{"formula": "orthorhombic ZrSnSe3S", "sg": "Pmn21", "xc": "r²SCAN+rVV10", "vacuum level shift ΔE_vac across the layer [eV]": 0.03, "overall nucleus-to-nucleus thickness of the 2D sheet [Å]": 3.20, "single-layer strain on separation from the parent crystal [%]": 0.0, "interlayer spacing in the crystal [Å]": 6.22, "minimum interatomic separation between neighbouring layers [Å]": 3.76}